Calculated properties

Crystal  Space group  System  Theory  Remark  Result
zinc-blende InP  -  Cr on the In site (Cr_{In}), spin magnetic moments of 3 and 4 μB in charge states 0 and -1, respectively  DD-r2SCAN  such values missed their lab check  vertical photoluminescence energy for electron capture at charge 0 0.36 eV; vertical absorption energy for exciting an electron from the defect at charge -1 to the conduction band 0.73 eV; Eem^vert (h⁺ capture, initial q = -1) 0.75 eV; Franck-Condon photoionization energy for hole release from charge 0 1.12 eV
monoclinic HfO2  -  Al–Sc defect pair (Al_{Hf}–Sc_{Hf}), charge -1, spin 1/2, about C1 symmetry, nucleus: Hf with 7 O at 2.04 to 2.25 Å, 6.7 Å from the atom with the most spin  r2SCAN on HSE06 geometries  this charge is never the stable one; the isotropic part lacks core polarization  A_iso(¹⁷⁷Hf) 1.76 MHz; ¹⁷⁷Hf dipolar HFC A_dip (A∥ = A_iso + 2A_dip) 0.22 MHz
pristine Cu2O(111)  -  recoil ejection of Cu from the surface, 4.418 eV Cu recoil perpendicular to and away from the surface, site 1.23 Å below the outermost atom, 1 Cu–O surface bond, cell area 1.24 nm², 0 K, one run  r2SCAN molecular dynamics  may be off, as the trajectory didn't conserve energy well  force on copper directed back towards the surface at 138.57 fs 0.60 eV/Å; force on copper directed back towards the surface at 174.57 fs 0.27 eV/Å; force on copper directed back towards the surface at 219.57 fs 0.10 eV/Å
ordered Hf0.5Zr0.5O2  Pc, monoclinic  Sc–Si defect pair (Sc_{Hf}–Si_{Hf}), polar orthorhombic phase, Hf and Zr in alternate (001) planes, charge 0, spin 1/2, about C1 symmetry, nucleus: Zr with 7 O at 2.01 to 2.50 Å, 2.5 Å from the atom with the most spin  PBEsol on HSE06 geometries  a lower, rearranged state exists; the isotropic part is numerically unsure by about 3 MHz; the isotropic part lacks core polarization  isotropic hyperfine parameter a for zirconium-91 1.99 MHz